DFT results

formula & symmetry & theory & Voigt–Reuss–Hill shear modulus [GPa] & VRH-averaged elastic modulus E [GPa] & stiffness matrix element C11 [GPa] & stiffness matrix element C12 [GPa] & stiffness matrix element C13 [GPa] & stiffness matrix element C33 [GPa] \\
\hline
Lu$_{2}$CoIn$_{3}$ & P6$_{3}$/mmc, #194 & MACE-MPA-0 (machine-learned potential) & 38.67 & 99.29 & 117.4 & 55.92 & 47.61 & 154.3 \\